compound  case  method  remark  result
gaseous BH(AsH3)  name: (arsine)hydridoboron  ωB97X-D3(BJ)  a ground state's spin is unsure; a species has a lower, rearranged form; the neutral has a lower form  B–H distance (center to ligand) 1.189 Å; B–As interatomic distance 1.932 Å; As–B–H angle 128 °
Mo(110)-(2×1)-O (θ = 1/2, 3-fold hollow sites)  C atom (bonded to 3 H and O) of intact adsorbed SiMe3(OMe), adsorbed at a surface density of 0.89 × 10¹⁴ per cm²  r²SCAN ΔSCF on r²SCAN+rVV10 geometries  its lab check passed, but had no case like this; at best metastable, as a reacted form is lower  C 1s core-level binding energy (CLBE, Fermi-level reference, aligned to one measured peak) 286.18 eV